baddeleyite-type hafnium oxide, Ruᵢ center, total magnetic moment 1 μB for q = +3 and 2 μB for q = +2; HISS (remark: a lower electronic state was found; the spin is unsure; such barriers missed their lab check, and real ones can be far lower); Marcus barrier height for electron trapping at the defect with charge +3: 0.72 eV
copper dialuminide in I4/mcm, Co_Al center; RPBE (remark: not checked against measurements; it's magnetic in only some functionals); formation energy relative to the most stable Co site in the extreme Cu-rich limit, where a native defect has zero formation energy: 0.93 eV; formation energy relative to the most stable Co site in the extreme Al-rich limit, where a native defect has zero formation energy: 2.06 eV; formation energy above that of the most favorable Co site, for chemical potentials at the middle of their allowed range: 1.50 eV
tetragonal P42/nmc HfO₂ with Ce substituting 12.5% of the cations, film constrained in plane to the (001) net of the polar phase, biaxially strained by +2%, own lowest-energy orientation, alloy modeled by one Hf₂₈Ce₄O₆₄ SQS; r²SCAN+rVV10 (remark: not checked against measurements; the tetragonal cell is distorted, and is tetragonal only on average); calculated bandgap energy (counting any defect levels): 2.41 eV
Cl in place of one Nb atom 1.2 Å below the Si-terminated NbSi2(10-12) surface, Cl relaxes off the site; RPBE on rescaled rev-vdW-DF2 geometries (remark: the same calculation in rev-vdW-DF2 missed its lab check on pure metals; a host atom moved far off its site; metastable, as the impurity lies lower away from the site); formation energy of substitutional Cl on the Nb site relative to HCl(g) − 1/2 H₂(g) and Nb(s): 2.21 eV; segregation energy E_seg with respect to the same type of site at a depth of 4.1 Å (negative if this site is favoured): -3.90 eV
silicon-I, Hfᵢ center, at the energy minimum of the migration path; r2SCAN (remark: this method missed its lab check); relaxation volume in charge state 0: 11.1 Å3
surface reaction CH₃Cl_ads → CH₃_ads + Cl_ads on TiN(100), N/Ti termination; RPBE//rev-vdW-DF2 (remark: a structure isn't fully relaxed); apparent activation barrier, referenced to the gas-phase reactant: 0.53 eV
zb-GaN:Zn,Ti with Zn on 25% and Ti on 25% of cation sites, no applied stress, one SQS realization with cell contents Ga₂₄Zn₁₂Ti₁₂N₄₈; LDA (remark: not checked against measurements); ΔE relative to wurtzite: 17.5 meV per formula unit
interstitial O in amorphous InGaZnO4, at a site where it rests at charge 0 as a peroxide ion, with O bonded to Ga at 2.05 Å, and O bonded to In at 2.15 Å, In at 2.21 Å, In at 2.65 Å; HSE06 (relaxed in HSE06) (remark: a learned potential made the glass; not checked against measurements, and a related check on crystals missed; one site in one model); transition level ε(0/-1) measured down from the CBM: 0.46 eV; transition level ε(-1/-2) measured down from the CBM: 1.05 eV; transition level ε(0/-2) measured from the VBM: 1.77 eV; acceptor ionization energy (0/-1): 2.06 eV; transition level ε(-1/-2) measured from the VBM: 1.47 eV
gas-phase reaction MoOF4 + SiH3OH → Mo(OSiH3)(OH)F4, second reactant: a molecular model of a lone silanol, in its smallest model; surface modeled: silica; ωB97M-V//ωB97X-D3(BJ) (ωB97X-V for some structures); κ_Eckart (highest TS, 100 °C): 3.7; κ_Eckart (highest TS, 200 °C): 2.2; κ_Eckart (highest TS, 300 °C): 1.7; κ_Eckart (highest TS, 400 °C): 1.4
Pca2₁ HfO₂ with 6.25% La on cation sites, compensated by vacancies on 1.56% of O sites, one Hf₃₀La₂O₆₃ quasi-random supercell as a single-domain (001) film, equibiaxial strain of +2%, Voigt axes set with 1 on the long axis and 3 on the polarization vector counted from the fluorite structure; PBEsol (remark: not checked against measurements); piezoelectric constant e33: -2.06 C m⁻²; piezoelectric constant e31: -3.07 C m⁻²; piezoelectric constant e32: -1.91 C m⁻²; piezoelectric constant e15: -0.71 C m⁻²; piezoelectric constant e24: 0.37 C m⁻²
Au in Fm-3m, in shear on (111) along [-1-12], other stresses relaxed; r2SCAN (remark: past the first instability in r2SCAN); elastic strain energy per atom at a shear strain of 10.5%: 9.3 meV atom⁻¹; elastic strain energy per atom at a shear strain of 12.2%: 12.4 meV atom⁻¹; elastic strain energy per atom at a shear strain of 14%: 15.6 meV atom⁻¹; elastic strain energy per atom at a shear strain of 15.7%: 18.7 meV atom⁻¹; elastic strain energy per atom at a shear strain of 17.5%: 22.1 meV atom⁻¹; elastic strain energy per atom at a shear strain of 21%: 28.2 meV atom⁻¹
gas-phase reaction GeH3(NiPr2) → GeH2 + HNiPr2; PBE0-D3(BJ); magnitude of the imaginary vibrational frequency at the first-order saddle point: 1464 cm-1; Ge-H distance of the breaking bond at the TS: 1.610 Å; Ge-N distance of the breaking bond at the TS: 1.998 Å; r‡(N···H), forming: 1.508 Å
α-cristobalite SiO2(101) with 2.4 OSiMe3 and 2.4 OH per nm², band of the rock of CH3 bonded to Si (mixed with the bend of OH bonded to Si; antisymmetric Si-C stretch of CH3 bonded to Si; the highest in wavenumber of 3 such; 14 modes per cell), 1.6 nm² cell; PBEsol (remark: not checked against measurements; one of several forms of this termination); IIR per cell (E ⊥ surface): 270 km/mol
zinc blende silicon carbide, W_Si center, lowest formation energy configuration for each q; DD-r²SCAN (remark: not checked against measurements); isotropic elastic dipole in charge state +2 with the Fermi level at the VBM (positive for lattice expansion): 8.1 eV
the reaction cyclo[CH2CH2CH2CHCH]* → cyclo[CH2CH2CHCHCH]* + H* on N-terminated ε-TaN(10-11); RPBE//rev-vdW-DF2 (remark: not checked against measurements); ΔrE for separately adsorbed species: -0.40 eV
amorphous Si₃N₄, surface groups: 4.3 NH₂/nm² + 4.3 NH/nm², (cyclopentadienyl)tris(dimethylamido)hafnium adsorbed on a full inhibitor layer of trichloro(propyl)silane (bound by Si(nPr)Cl3 + H* → SiC3H7Cl2* + HCl; 2.6 per nm²), less one molecule per cell,, 1.16 nm² supercell; transition-state theory on optB88-vdW//r²SCAN+rVV10 (remark: not checked against measurements; one patch of a glass that a learned potential made; the slab has a lower form; with estimated vibrations); common logarithm of k_des in s⁻¹ for the molecularly adsorbed species leaving intact at 150 °C: 8.7; common logarithm of k_des in s⁻¹ for the molecularly adsorbed species leaving intact at 250 °C: 10.7; common logarithm of k_des in s⁻¹ for the molecularly adsorbed species leaving intact at 350 °C: 12.0
Pd at the Σ5 (210)[001] symmetric tilt grain boundary in bcc Mo, one solute atom per 0.89 nm²; r2SCAN (remark: not checked against measurements); segregation energy to the free surface, referenced to a substitutional solute in bulk Mo, without solute migration to another surface site after cleavage (negative favours segregation): -1.24 eV
bixbyite In2O3 in Ia-3, Mg on In's site next to a vacancy of O, charge +2, spin 1/2, on the In site with 6 O at a mean 2.19 Å, about C1 symmetry; r²SCAN on HSE06 geometries; total spin population on the In atoms: -0.02 electrons; total spin population on the Mg atoms: -0.01 electrons; total spin population on the O atoms: 1.03 electrons
clean (110) facet of W, reaction [C4H10O3P]* + Mo(CO)6 → [C4H10O3P]Mo(CO)5* + CO at a full inhibitor layer of butylphosphonic acid (bound by BuPO3H2 → PC4H10O3* + ½ H2; 5.4 per nm²), less one molecule per cell,, 1.48 nm² supercell; r²SCAN+rVV10 (remark: not checked against measurements; the reference layer relaxed to a lower form); ΔE_rxn (separated reactants → adsorbed products): 1.43 eV
near-interface trivalent silicon (two Si back bonds, one O back bond), HfO₂/SiO₂ bilayer on Si(001), 0.6 Å into the Si from interface 1, the upper (001) face of Si against SiO2, total charge 0, reaction: Si• + H2O → Si-OH + H; HISS (remark: one path at one site in one model; the molecule starts bonded to another atom; the released atom ends up bonded, not free; an end point may not be fully relaxed; the path dips below its end; not checked against measurements); energy difference between final and initial states, E_f − Ei: 1.53 eV
amorphous indium gallium zinc oxide with an atomic ratio of In:Ga:Zn = 10:1:1, O atom (of a hydroxyl; neighbours In at 2.23 Å (which has 6 O), In at 2.35 Å (6 O), In at 2.41 Å (6 O); H at 0.971 Å; 0.97 Å from the defect) at interstitial H (charge +1; as a hydroxyl; nearest metals In at 2.5 Å, In at 2.6 Å, In at 2.6 Å, In at 2.9 Å and In at 3.1 Å); r²SCAN with half a core hole (remark: such values missed their lab check; a learned potential made the glass); O K-edge absorption onset shift relative to the same atom without the defect: 2.19 eV; O K-edge XAS centroid shift vs. the same atom in the defect-free structure: 1.48 eV
gas-phase dissociation MgCl(OtBu) → Mg(OtBu) + Cl; r²SCAN-D4//ωB97X-D3(BJ) (remark: not checked against measurements); bond dissociation energy at 0 K: 4.72 eV
gas-phase reaction Al(OEt)3 → Al(OH)(OEt)2 + C2H4; ωB97M-V//PBE0-D3(BJ) (remark: not checked against measurements); reaction enthalpy ΔHr at T = 298 K: 51.2 kJ/mol; Gibbs free energy of reaction at 298 K and 1 bar: 1 kJ/mol; Gibbs free energy of reaction at 500 K and 1 bar: -35 kJ/mol; Gibbs free energy of reaction at 700 K and 1 bar: -72 kJ/mol
amorphous indium gallium zinc oxide with an atomic ratio of In:Ga:Zn = 5:1:3, In atom (bonded to 5 O at 2.05 to 2.28 Å), pristine structure from quench run 3; LAK on r²SCAN geometries (remark: such values missed their lab check, which had only other elements; a learned potential made the glass); ¹¹⁵In NMR quadrupolar coupling parameter C_Q: -84 MHz
Na dissolved interstitially in low-k organosilicate glass (SiCOH) with two CH3 groups for every three Si, mean of per-cell minimum-energy sites; HSE06 on r²SCAN geometries (remark: not checked against measurements; the glass is a bond-switching model; charge or spin leaves the guest in some cells; an electronic state is unsure); transition level ε(+1/0) measured from the VBM: 6.25 eV
3-layer stack of InSe in AbbA BaaB AbbA stacking, stacking written from the bottom layer up, anion sites capitalized; optB86b-vdW (remark: not checked against measurements); V_2 − V_1 (mean electrostatic potential at each layer's atoms, layers numbered from the bottom): 15.8 mV; V_3 − V_2 (mean electrostatic potential at each layer's atoms, layers numbered from the bottom): -15.8 mV
interstitial N₂ molecule in a-InGaZnO of composition In:Ga:Zn = 5:1:6, cavity-adjacent site, molecular η¹-N₂ when q = 0, terminal N not metal-coordinated, bound N at r(In–N) = 2.57 Å, EC − EF = 0, relative to N₂(g); HSE06 (remark: a learned potential made the glass; not checked against measurements; without dispersion; one site in one model); defect formation energy E^f[X^q] for q = 0: 1.50 eV
dissociation of surface-bound cyclo[CH(SiCl₃)CHCHCHCH] into cyclo[CH(SiCl₂)CHCHCHCH]* and Cl* on NiSi₂(111) terminated by Si; RPBE//rev-vdW-DF2; Ea from the adsorbed reactant: 1.68 eV; apparent activation barrier, referenced to the gas-phase reactant: 1.50 eV
alpha-Al2O3 in R-3c, C on Al's site, charge +2, spin 1/2, about C1 symmetry, nucleus: Al with 6 O at 1.85 to 1.97 Å, 3.36 Å from the atom with the most spin; HSE06 (remark: the isotropic part lacks core polarization); ²⁷Al Fermi contact coupling A_iso: -5.38 MHz; b(²⁷Al) = (A∥ − A_iso)/2: 0.47 MHz
zinc blende gallium phosphide, Gaᵢ center, charge 0, spin 1/2, about Cs symmetry, nucleus: Ga with 3 P at 2.30 to 2.43 Å and 1 Ga at 2.67 Å, part of the defect and with the most spin; DD-PBE0 on HSE06 geometries (remark: this charge is never the stable one; the state is in doubt); net unpaired spin inside the atomic Voronoi polyhedron: 0.330 electrons
Si4O5N2 on Si(001), N atom (bonded to 3 Si at 1.71 to 1.75 Å; 2.2 Å from the defect's centre; 0.3 Å into the amorphous Si4O5N2 from the interface) at interstitial H (charge -1; 1.9 Å into the Si from the interface) in a stack; PBEsol ΔSCF on HSE06 geometries (remark: atoms' shifts narrowly missed their lab check; one small model of the interface); N 1s BE shift (reference: mean peak position inside the amorphous Si₄O₅N₂, defect absent): -1.69 eV; initial-state N 1s CLS vs. the mean line of the defect-free a-Si₄O₅N₂ interior: -0.80 eV; total minus initial-state N 1s BE shift, both measured from the mean line inside the amorphous Si₄O₅N₂ with the defect absent: -0.89 eV
reaction [GeF₅(OH)]²⁻ + HF ⇌ [GeF₆]²⁻ + H₂O in aqueous solution; ωB97M-V/C-PCM//B3LYP-D4 with no outer waters (remark: not checked against measurements, and ωB97M-V/SMD's mean absolute error on binding constants is 8.1 log units); log10 equilibrium constant (25 °C): 9.0